{"compound": "IrAl3", "space_group": "P-6m2", "method": "WC", "average DOS within approximately ±0.2 eV of the Fermi level [states/eV per atom]": 0.400}
{"compound": "ZrNbO4", "space_group": "P4/mmm, No. 123", "system": "+2.25% shear deformation between [110] and [001]", "method": "PBE", "average DOS within approximately ±0.2 eV of the Fermi level [states/eV per atom]": 0.722}
{"compound": "VW3", "space_group": "Cmmm, No. 65", "system": "-1% isotropic strain within the (001) plane", "method": "PBE", "average DOS within approximately ±0.2 eV of the Fermi level [states/eV per atom]": 0.476, "energy relative to the unstrained structure [meV per atom]": 4.754, "mean in-plane stress σ∥ (positive = tensile) [GPa]": -4.969}
{"compound": "Ti2Mo3Ni", "space_group": "P3m1, No. 156", "system": "under 2.5 GPa pressure", "method": "revPBE", "average DOS within approximately ±0.2 eV of the Fermi level [states/eV per atom]": 1.143}
{"compound": "Ni3Al4", "space_group": "C2/m, No. 12", "system": "+2.4% isotropic strain within the (100) plane", "method": "PBE", "average DOS within approximately ±0.2 eV of the Fermi level [states/eV per atom]": 0.503}
{"compound": "YZrPt4", "space_group": "F-43m, No. 216", "method": "r2SCAN", "average DOS within approximately ±0.2 eV of the Fermi level [states/eV per atom]": 0.582}
{"compound": "Mo", "space_group": "Im-3m", "system": "-1.2% uniaxial strain along [111]", "method": "PW91", "average DOS within approximately ±0.2 eV of the Fermi level [states/eV per atom]": 0.618, "mean Fermi velocity ⟨vF⟩ [10⁵ m/s]": 8.098}
{"compound": "B2 AlRh", "space_group": "Pm-3m", "method": "LDA", "average DOS within approximately ±0.2 eV of the Fermi level [states/eV per atom]": 0.257, "mean Fermi velocity ⟨vF⟩ [10⁵ m/s]": 5.679, "Hill shear modulus [GPa]": 103.3, "polycrystalline Young's modulus (Hill) [GPa]": 268.9, "Poisson's ratio (Hill)": 0.301, "isotropic aggregate VP [km s⁻¹]": 6.587}
{"compound": "B4SbN3", "space_group": "P-43m, No. 215", "method": "PBEsol", "average DOS within approximately ±0.2 eV of the Fermi level [states/eV per atom]": 0.082}
{"compound": "Ru4HfTiSi4", "space_group": "P4/mmm", "method": "PBEsol", "average DOS within approximately ±0.2 eV of the Fermi level [states/eV per atom]": 0.514}
{"compound": "Sn5C3Ge2", "space_group": "P3m1, No. 156", "method": "WC", "average DOS within approximately ±0.2 eV of the Fermi level [states/eV per atom]": 0.238}
{"compound": "PbAl2SnO6", "space_group": "P-3m1, No. 164", "method": "MS2", "average DOS within approximately ±0.2 eV of the Fermi level [states/eV per atom]": 0.108}